Computed values

SrMgZnGe2(100) surface [#119], film thickness 4.4 Å by r²SCAN → DOS within ~0.2 eV of E_F 0.334 states/eV per atom
SrLaIr2Ge4(010) surface [#38], film thickness 6.6 Å by optB88-vdW → DOS within ~0.2 eV of E_F 0.691 states/eV per atom
Zr2RuGe2(100) surface [#127], film thickness 12.9 Å by HSE06 → DOS within ~0.2 eV of E_F 0.482 states/eV per atom
PtAl2, (311) film, about 7 Å thick, with Ni for the outermost Al by PBEsol → DOS within ~0.2 eV of E_F 0.441 states/eV per atom